Simulation summary

Q: What does GGA-PBE give for Mn_Fe in L12 FeNi3 (site fraction 1/8)?
A: The density of states within about 0.4 eV of the Fermi energy is 0.854 states/eV per atom, the spin polarization ratio near the Fermi energy is -52.22 %, the net spin magnetisation per cell is 38.41 Bohr magnetons and the largest atomic spin magnetic moment is 3.347 Bohr magnetons.

Task: estimate the r²SCAN result for r-Al2Ti.
Answer: density of states within about 0.4 eV of the Fermi energy 0.423 states/eV per atom